First-principles data

compound	space group	method	result
Ti4SnC2As	P-6m2	r²SCAN	C11 295 GPa; C12 90.3 GPa; C13 92.4 GPa; C33 307 GPa; C44 121 GPa
La3Ni2Ge2	Immm	r²SCAN	C11 120 GPa; C12 50.1 GPa; C13 49.4 GPa; C22 113 GPa; C23 54.2 GPa; C33 97.1 GPa